Calculated properties

Compound, System, Theory, Remark, Energy of formation for charge state -2 [eV]
interstitial O in amorphous In-Ga-Zn oxide (In:Ga:Zn = 1:1:2), "at a site where it rests at charge 0 as a peroxide ion, with O bonded to Ga at 2.13 Å, Zn at 2.16 Å, In at 2.22 Å, and O bonded to Ga at 1.91 Å, Zn at 2.10 Å, Zn at 2.11 Å, Fermi level at the conduction band minimum, against ½O2", HSE06 (relaxed in HSE06), "a learned potential made the glass; not checked against measurements, and a related check on crystals missed; one site in one model; includes a lasting rearrangement of the glass", -0.62